DFT results

CoFeSb4 [P2/m], (110) facet, d_slab = 11.2 Å; PBEsol; net magnetization: 0.08 μB per atom
CdHgMgS3, (010) slab, film thickness ca. 8 Å, Miller indices {100} referred to the underlying tetragonal lattice; r2SCAN; calculated E_g: 1.85 eV